First-principles data

SiH(NMe2)3 adsorbed on bare α-quartz SiO2(0001), closed by siloxane bridges, intact molecule, surface coverage 0.70 nm^-2
functional: ωB97M-V//r²SCAN+rVV10
remark: not checked against measurements
adsorption energy (negative if bound): -0.61 eV

HBr adsorption on Si(100)-2×1 with a single H on each atom of every dimer, intact molecule, surface coverage 0.85 nm^-2
functional: rev-vdW-DF2//r²SCAN+rVV10
remark: not checked against measurements
adsorption energy (negative if bound): -0.17 eV

SiMe4 adsorbed on bare α-Al2O3(0001), intact molecule, surface coverage 0.73 nm^-2
functional: RPBE-D3//r²SCAN+rVV10
remark: not checked against measurements
adsorption energy (negative if bound): -0.72 eV

CH3C(CH2)CH3 adsorbed on Cu(111)
functional: rev-vdW-DF2
remark: this method missed its lab check
adsorption energy E<sub>ads</sub> (negative = bound): -0.52 eV
E<sub>form</sub> using CH<sub>4</sub> gas and H<sub>2</sub> gas as references: 2.78 eV

octafluorocyclobutane adsorbed on fluorinated monoclinic HfO2(001), with 7.6 bridging F per nm², coverage 0.95 per nm², intact
functional: r²SCAN+rVV10
remark: not checked against measurements; one of several forms of this termination; the surface is metastable, as it has a lower form
adsorption energy (negative if bound): -0.64 eV

RhCp(CO)2 adsorbed on Rh(111) precovered with 1.3 (Cp) per nm², surface cell area 1.57 nm²
functional: optB88-vdW//rev-vdW-DF2
remark: the same calculation in rev-vdW-DF2 missed its lab check on clean surfaces; it may split as it lands
adsorption energy E<sub>ads</sub> (negative = bound): -3.28 eV

SiH2(NHtBu)2 adsorbed on β-Si3N4(0001) with 6.0 NH2 and 6.0 NH per nm², coverage 0.67 per nm², intact
functional: ωB97M-V//r²SCAN+rVV10
remark: not checked against measurements
adsorption energy (negative if bound): -0.78 eV

C2H4 adsorbed on bare Ir(111), coverage 0.98 per nm², intact
functional: vdW-DF2
remark: the same calculation in r2SCAN+rVV10 missed its lab check
adsorption energy (negative if bound): -0.57 eV

cyclic adsorbate CH<sub>2</sub>CH<sub>2</sub>CH<sub>2</sub>CHCH on the Si termination of hexagonal MoSi<sub>2</sub>(10-11)
functional: rev-vdW-DF2
remark: this method missed its lab check
adsorption energy E<sub>ads</sub> (negative = bound): -1.47 eV
E<sub>form</sub> using CH<sub>4</sub> gas and H<sub>2</sub> gas as references: 3.34 eV

TiCl<sub>4</sub> adsorbed on the clean Pt(111) surface, intact molecule, surface coverage 0.94 nm^-2
functional: rev-vdW-DF2
remark: the same calculation in r2SCAN+rVV10 missed its lab check
adsorption energy (negative if bound): -1.46 eV

N<sub>2</sub>O over a complete fcc-hollow H adlayer on Ru(0001), intact molecule, surface coverage 0.99 nm^-2
functional: vdW-DF2
remark: not checked against measurements
adsorption energy (negative if bound): -0.17 eV

H<sub>2</sub>O<sub>2</sub> adsorbate on a clean AlN(10-10) substrate, intact molecule, surface coverage 1.08 nm^-2
functional: r²SCAN+rVV10
remark: not checked against measurements; at best metastable, as a reacted form is lower in r2SCAN+rVV10
adsorption energy (negative if bound): -1.88 eV

O<sub>3</sub> on pristine rutile-type TiO<sub>2</sub>(110), intact molecule, surface coverage 0.87 nm^-2
functional: r²SCAN+rVV10
remark: the gap nearly closes, so it's sensitive to the cell and method; depends on the slab's thickness
adsorption energy (negative if bound): -0.90 eV

CO<sub>2</sub> adsorption on Ge(100)-2×1 with a single Cl on each atom of every dimer, intact molecule, surface coverage 0.78 nm^-2
functional: ωB97M-V//r²SCAN+rVV10
remark: not checked against measurements
adsorption energy (negative if bound): -0.39 eV

NMe3 adsorbed on bare α-MoO3(010), coverage 0.77 per nm², intact
functional: rev-vdW-DF2//r²SCAN+rVV10
remark: the gap nearly closes, so it's sensitive to the cell and method
adsorption energy (negative if bound): -0.59 eV

NF3 adsorbed on TiN(111), with a full layer of O in the places of the next N, coverage 1.08 per nm², intact
functional: r²SCAN+rVV10
remark: not checked against measurements; an idealized termination; at best metastable, as a reacted form is lower in r2SCAN+rVV10
adsorption energy (negative if bound): -0.21 eV

MoF<sub>6</sub>* on NH-precovered Mo(110), 10.7 NH nm⁻², surface cell area 1.12 nm²
functional: optB88-vdW//rev-vdW-DF2
remark: the same calculation in rev-vdW-DF2 missed its lab check on clean surfaces
adsorption energy E<sub>ads</sub> (negative = bound): -2.75 eV
change in adsorption energy relative to the clean surface (positive = weaker binding): 0.06 eV

ZnMe2 adsorbed on bare CoSi2(111), ending in a Si-Co-Si trilayer, intact molecule, surface coverage 0.91 nm^-2
functional: r²SCAN+rVV10
remark: not checked against measurements; at best metastable, as a reacted form is lower in r2SCAN+rVV10
adsorption energy (negative if bound): -0.44 eV

MoCl5 adsorbed on a free monolayer of MoS2, coverage 0.72 per nm², intact
functional: HSE06-D3//r²SCAN+rVV10
remark: not checked against measurements
adsorption energy (negative if bound): -0.80 eV

CF<sub>2</sub>-adsorbed hydroxylated bixbyite Y<sub>2</sub>O<sub>3</sub> (111) surface, 3.1 bridging OH groups/nm², intact molecule, surface coverage 0.52 nm^-2
functional: RPBE-D3//r²SCAN+rVV10
remark: not checked against measurements; at best metastable, as a reacted form is lower in r2SCAN+rVV10
adsorption energy (negative if bound): -1.76 eV

pyridine adsorbed on hydroxylated monoclinic ZrO2(-111), with 4.5 bridging OH per nm², intact molecule, surface coverage 0.75 nm^-2
functional: HSE06-D3//r²SCAN+rVV10
remark: not checked against measurements
adsorption energy (negative if bound): -1.27 eV

Ti(NMe2)4 adsorbed on bare NiSi(010), in the setting Pnma, whose b is the shortest axis, intact molecule, surface coverage 0.44 nm^-2
functional: r²SCAN+rVV10
remark: not checked against measurements; the thin slab distorts; the surface is metastable, as it has a lower form
adsorption energy (negative if bound): -2.94 eV